Calculated properties

Al₂O₃ on In₃GaZn₂O₈ (both amorphous), In atom (bonded to 5 O at 2.06 to 2.34 Å; 5.3 Å from the defect's centre; 7.0 Å into the amorphous In3GaZn2O8 from the other interface) at an O vacancy with added N (charge +4; spin moment 1 μB; 6.9 Å into the amorphous In3GaZn2O8 from the interface) in a stack
functional: PBEsol ΔSCF on HSE06 geometries
remark: atoms' shifts narrowly missed their lab check; one small model of the interface; the mean of any spin-split line; includes a wider rearrangement of the stack; an unsure alignment; atoms move off their sites
In 3d chemical shift from the average binding energy in the bulk-like region of the amorphous In₃GaZn₂O₈ in the absence of the defect: 0.46 eV

amorphous indium zinc oxide with an atomic In:Zn ratio of 5:1, O atom (bonded to 3 In and 1 Zn at 2.07 to 2.46 Å), defect-free, melt-quenched sample 3
functional: HSE06 on r2SCAN geometries
remark: such values missed their lab check; a learned potential made the glass; the sign means little, as η is near 1
¹⁷O C_Q: -3.40 MHz

pristine Al(111), ordered monolayer of the thiol C11H24S (R-SH → RS* + ½ H2, R = undecyl), coverage 4.15 molecules nm⁻², 2 per surface cell
functional: optB88-vdW on rev-vdW-DF2 geometries
remark: not checked against measurements; a thicker slab binds a little more weakly
ΔE_rxn per molecule (vs uncoated surface + gas, negative if favourable): -2.46 eV

dissociation of adsorbed SiH₃CH₃ into adsorbed CH₃ and SiH₃ on the Si-terminated (112) surface of tetragonal MoSi₂ carrying 19.4 Mo atoms per nm², lateral cell area: 1.24 nm²
functional: RPBE//rev-vdW-DF2
remark: the surface itself rearranges; the layer rearranges into a lower form than its reference; an adsorbed state may be short-lived
reverse Ea relative to isolated adsorbed products: 1.70 eV

trigonal W₂C (P-31m, No. 162), Cl bound to the W vacancy, Cl coordinated by 3 W and 5 C, host C displaced from the lattice sites
functional: DFT-r2SCAN
Bader charge on Cl: -0.65 e
Cl Bader volume: 14.8 Å³

aqueous-phase HF attack cleaving the B–O linkage of a B(OH)₂-OSi(OH)₃ cluster representing borosilicate glass, +1 explicit H₂O, etchant 1 mol/L, alternative associative pathway (not the lowest-barrier one found)
functional: PBE0-D3(BJ)/SMD//B3LYP-D4
remark: this method missed its lab check
activation free energy at 25 °C (largest rise from the reactants or any earlier minimum): 73.6 kJ/mol

W (Im-3m), ordered alloy with Mn on 1 of 16 W sites, neutral W15Mn cell of symmetry Pm-3m
functional: RPBE
lattice constant a_avg expressed for the parent unit cell: 3.182 Å

the reaction NH3* → NH2* + H* on Ir(211) precovered with 1.8 CH2CHCH2 per nm², 1.09 nm² cell
functional: RPBE//rev-vdW-DF2
remark: any barrier to entering the layer is left out
transition-state energy referenced to the vapor-phase reactant: 0.39 eV

α-cristobalite SiO₂(101) with 4.9 Q3 silanols (single Si-OH) per nm², reaction O-AlEt2* + O3 → O-AlEt(OOOEt)* (oxidant's insertion; following O-H* + AlEt3 → O-AlEt2* + C2H6; the grafted Al is bonded to one O and one OH of the surface), lateral cell area of 1.63 nm²
functional: HSE06-D3(BJ)//r2SCAN+rVV10
remark: not checked against measurements
E(product) − E(separated reactants): -3.85 eV
best-site reaction energy, separated reactants to product (best of the sites found): -4.02 eV

amorphous Ga-Zn oxide (Ga:Zn = 2:1), Ga atom (bonded to 4 O; 3.82 Å from the defect) at an O vacancy (charge 0; the missing O was bonded to 2 Ga and 1 Zn; nearest metals Zn at 1.3 Å, Ga at 1.6 Å, Ga at 2.8 Å, Ga at 3.2 Å and Ga at 3.5 Å)
functional: DFT-r2SCAN
remark: not checked against measurements; a learned potential made the glass; includes a lasting rearrangement of the glass; with the core hole its sign may differ
initial-state contribution to the Ga 1s binding energy shift from the average over Ga atoms in the defect-free film: 0.41 eV
initial-state chemical shift of the Ga 1s XPS binding energy from the same atom's defect-free value: 0.01 eV

rutile GeO₂ (P4₂/mnm, No. 136), substitutional vanadium impurity at the Ge site, total magnetic moment 0 μB for q = +1 and 1 μB for q = 0
functional: DFT-r2SCAN
offset ΔQ of the potential energy curve minima for charge states +1 and 0: 1.01 amu^½ Å
peak atomic displacement for the +1/0 charge-state pair: 0.06 Å

interface between SiO₂ and Si(110), Si dangling bond (backed by three Si, a centre of the Pb family) near the interface, 0.9 Å into the Si from interface 1, total charge 0, reaction: Si• + H2S → Si-SH + H
functional: LC-ωPBE + transition-state theory with a kT/h prefactor
remark: one path at one site in one model; the bonds that change differ from those named; the released atom ends up bonded, not free; the products have a lower arrangement; not checked against measurements
log10 kr (s⁻¹, ZPE-corrected, T = 125 °C): 2.9
log10 kr (s⁻¹, ZPE-corrected, T = 400 °C): 7.2

interstitial Ta in amorphous Al₂O₃, charge +1 e, most stable site in each amorphous cell, cell-averaged
functional: DFT-r2SCAN
remark: a learned potential made the glass
total spin moment of the cell: 1.5 μ_B

a free-standing (100) film of 6 cation layers cut from non-polar orthorhombic (Pbcn) ZrO2, indexed on a 5.0 × 5.6 × 5.2 Å cell, with 1 × (O replaced by 2 F) on each face per 29 Å² cell
functional: PBEsol on r2SCAN+rVV10 geometries
remark: not checked against measurements
polymorph energy of the bulk from which the slab was cut, measured from the monoclinic (P21/c) bulk: 159.5 meV per cation

HfO₂ (amorphous, 6.7 surface F per nm²), C atom (bonded to H, 2 C and Hf; one of 5 alike) of intact adsorbed HfCp(NMe2)3, at a coverage of 0.84/nm²
functional: HSE06 ΔSCF on r2SCAN+rVV10 geometries
remark: not checked against measurements; one small patch, and a learned potential made the glass; the surface is metastable, as it has a lower form
C 1s core-level shift with respect to C bound to H, 2 C and Hf in gas-phase CpHf(NMe2)3: 0.83 eV

hydroxyl-terminated α-Al₂O₃(0001) (15.3 μ-OH/nm²), band of the bend of OH bonded to two Al and Hf (the higher in wavenumber of 2 such; 2 modes per cell) at the reacting site after the step O-H* + HfBr4 → O-HfBr3* + HBr, A_cell = 1.4 nm²
functional: r2SCAN+rVV10
remark: such values missed their lab check in r2SCAN+rVV10; the product may have lower forms
intensity-weighted ⟨ν̃_harm⟩: 1110 1/cm
harmonic freq. (deuterated, H → D): 827 1/cm

Si(100)-(2×1), with one H on each dimer atom, reaction Si-H* + BEt3 → Si-BEt2* + C2H6 (ligand exchange on a hydrogen-ended surface), 1.18 nm² cell
functional: transition-state theory on HSE06-D3(BJ)//r2SCAN+rVV10 with a ωB97M-V cluster correction
remark: not checked against measurements
base-10 logarithm of the forward reaction rate constant (s⁻¹) from the adsorbed complex at 100 °C: -3.2
base-10 logarithm of the forward reaction rate constant (s⁻¹) from the adsorbed complex at 200 °C: 0.1
base-10 logarithm of the forward reaction rate constant (s⁻¹) from the adsorbed complex at 300 °C: 2.2
base-10 logarithm of the forward reaction rate constant (s⁻¹) from the adsorbed complex at 400 °C: 3.7

gaseous OsF, name: osmium monofluoride
functional: G0W0@ωB97X-D3(BJ)//ωB97X-D3(BJ)
remark: not checked against measurements
negative of the energy of occupied level 1 relative to vacuum, counted from the highest, degenerate levels grouped: 8.1 eV
negative of the energy of occupied level 2 relative to vacuum, counted from the highest, degenerate levels grouped: 8.4 eV
negative of the energy of occupied level 3 relative to vacuum, counted from the highest, degenerate levels grouped: 9.5 eV
negative of the energy of occupied level 4 relative to vacuum, counted from the highest, degenerate levels grouped: 9.9 eV
negative of the energy of occupied level 5 relative to vacuum, counted from the highest, degenerate levels grouped: 10.5 eV
negative of the energy of occupied level 6 relative to vacuum, counted from the highest, degenerate levels grouped: 10.5 eV

c-BN, C–vacancy defect pair (C_N–V_B), almost C_3v-symmetric defect with charge -1
functional: RPBE at r2SCAN's lattice
mean separation of the defect's carbon atom from 3 neighbouring boron atoms: 1.552 Å

clean Si0.5Ge0.5(001)-2×1, band of the Si-H stretch of SiH bonded to two Ge and Si (one mode per cell) at the reacting site after the step SiH3CH3(g) → SiH2CH3* + H* (at the two atoms of one dimer (bare Si and bare Si)), 2.5 nm² cell
functional: rev-vdW-DF2
remark: not checked against measurements; the product may have lower forms
infrared intensity per cell for polarization perpendicular to the surface: 13 km/mol

a single Ge adatom on monolayer 1T-PtSe2
functional: HSE06+D3(BJ)//r2SCAN+rVV10
remark: not checked against measurements
energy of adsorption from the free atom (negative for stable adsorption): -2.503 eV

tetragonal (P42/nmc) phase of HfO₂ doped with Gd on 12.5% of cation sites, with 3.12% of the O sites vacant for charge compensation, polar-phase (001) in-plane lattice, ε∥ = +2%, this phase in its lowest-energy epitaxial orientation, single quasirandom Hf₂₈Gd₄O₆₂ supercell
functional: DFT-PBEsol
remark: the same calculation in r2SCAN+rVV10 missed its lab check; the tetragonal cell is distorted, and is tetragonal only on average
total energy relative to the ferroelectric orthorhombic (Pca2_1) film: -5.1 meV per formula unit

unsupported (10-10) nanosheet of 6 cation layers taken from the wurtzite polymorph of ZnO (P6_3mc), bare 2×1 supercell of 34 Å² with 1 Ca substituting for Zn, dopants at mid-film
functional: r2SCAN+rVV10
remark: not checked against measurements
⟨ECoN⟩ of Ca: 4.0
average bond length around calcium: 2.199 Å
mean Bader charge qB of calcium: 1.54 e
avg. bond-vector change (far from dopants): 0.03 Å

clean h-La₂O₃(0001) surface, C atom (bonded to H and 2 C; one of 3 alike) of intact adsorbed aniline, at a coverage of 0.83/nm²
functional: r2SCAN ΔSCF on r2SCAN+rVV10 geometries
remark: its lab check passed, but had no case like this; a little less sure, as it converged slowly
C 1s core ionization energy (relative to the vacuum level of the surface with no adsorbate, calibrated using one experimental peak): 289.48 eV

OH-terminated amorphous InGaZnO₄ (6.9 OH nm⁻²), Zr atom (in C4H13N2OZr; bonded to O and 2 N, and to 2 O of the surface) of the adsorbed product of the step O-Zr(NMe2)3* + H2O → O-Zr(NMe2)2(OH)* + HNMe2 (earlier: Zr(NMe2)4 binds at O-H and loses NMe2 as HNMe2), at a coverage of 0.86/nm²
functional: PBEsol ΔSCF on r2SCAN+rVV10 geometries
remark: not checked against measurements; one small patch, and a learned potential made the glass; the surface is metastable, as it has a lower form; the product may have lower forms; less sure for a transition metal in a compound
ΔEB(Zr 3d5/2) vs. Zr bonded to 4 N in the free Zr(NMe2)4 molecule: 0.62 eV

oxygen vacancy (V_O) close to the interface between amorphous ZrO₂ and amorphous Al₂O₃, 3-coordinated site (all Al) in a-Al₂O₃, 4.1 Å away from interface 1, EF at the top of the a-ZrO₂ valence band, μ set by molecular O₂
functional: DFT-HSE06
remark: one site in one model; a nearby site is lower; a lower state of another sort isn't counted; a lower structure may be missing; not checked against measurements
E_f (q = +2): -1.81 eV

clean TiN(100), ordered monolayer of the thiol C11H25NS (R-SH → RS* + ½ H2, R = 11-aminoundecyl)
functional: optB88-vdW on rev-vdW-DF2 geometries
remark: not checked against measurements; a small difference, which magnifies errors
reaction energy per additional molecule as coverage goes from 3.20 to 3.74 nm⁻² (negative if favourable): -2.2 eV
reaction energy per additional molecule as coverage goes from 3.74 to 4.48 nm⁻² (negative if favourable): -3.0 eV

Pd located at the Σ5 (001) twist grain boundary of fcc Cu, one impurity atom per 0.64 nm²
functional: DFT-r2SCAN
remark: only its sign was checked against measurements
ΔW_sep per solute atom (Rice-Wang), solute at the most stable site of either fracture surface, negative for embrittlement: 0.18 eV
change in work of separation per unit area (solute at its most stable site on either fracture surface): 0.05 J/m2

amorphous indium gallium oxide with an atomic In:Ga ratio of 1:5, Ga atom (neighbours O at 1.95, 1.96, 1.99 and 2.02 Å; nearest metal Ga at 2.99 Å; 1.83 Å from the defect) with the most spin in its sphere at an O vacancy holding one H (charge 0; as H on metal; the missing O was bonded to 3 Ga; nearest metals Ga at 1.8 Å, Ga at 2.1 Å, Ga at 2.1 Å, In at 3.2 Å and Ga at 3.4 Å)
functional: DFT-r2SCAN
remark: a learned potential made the glass; it may ionize in a larger cell; this form is never the stable one in HSE06
s-projected atomic spin population (PAW sphere): 0.096 electrons
p-orbital spin population in the atom's PAW sphere: 0.067 electrons
d-orbital spin population in the atom's PAW sphere: 0.013 electrons

antipolar orthorhombic (Pbca) HfO₂ doped with 6.25 cat.% Sc, charge-compensated by oxygen vacancies on 1.56% of the O sites, polar-phase (111) in-plane lattice, ε∥ = +2%, this phase in its lowest-energy epitaxial orientation, single quasirandom Hf₃₀Sc₂O₆₃ supercell
functional: r2SCAN+rVV10
remark: not checked against measurements
smallest of the three pseudocubic lattice parameters: 5.049 Å
median of the three pseudocubic lattice parameters: 5.090 Å
largest of the three pseudocubic cell lengths: 5.269 Å

the reaction NH3* + I* → NH2* + HI* on Si-terminated HfSi(210) (axes b < c < a)
functional: harmonic transition-state theory on r2SCAN+rVV10//rev-vdW-DF2
remark: the same calculation in rev-vdW-DF2 missed its lab check on barriers
common logarithm of the rate constant of the back reaction in s⁻¹ per site, at 300 °C and unit coverages: 12.0

amorphous indium gallium zinc oxide with an atomic ratio of In:Ga:Zn = 2:1:1, Ga atom (neighbours O at 1.86, 1.91, 1.96 and 1.97 Å; H at 1.79 Å; nearest metal Zn at 2.88 Å; 1.7 Å from the defect) at an O vacancy holding two H (charge +2; as one H on metal and a hydroxyl; the missing O was bonded to 1 In, 2 Ga and 1 Zn; nearest metals Ga at 1.7 Å, Zn at 2.0 Å, In at 2.2 Å, Ga at 2.9 Å and In at 3.8 Å)
functional: LAK on r2SCAN geometries
remark: such values missed their lab check; a learned potential made the glass
⁷¹Ga NMR quadrupolar coupling parameter C_Q: 28.2 MHz
electric field gradient asymmetry parameter: 0.06